First-principles data

At the PBEsol on HSE06 geometries level, a defect pair of Sc replacing Si and Sc replacing Si (Sc(Si)–Sc(Si)) in 4H-silicon carbide (P63mc) (4H polytype, charge -1, spin 1/2, on the quasi-cubic site of Si and the quasi-cubic site of Si, about C1 symmetry, nucleus: Sc with 4 C at 2.09 to 2.13 Å, part of the defect, 2.12 Å from the atom with the most spin) shows a net spin on the atom (in its Voronoi cell) of 0.048 electrons.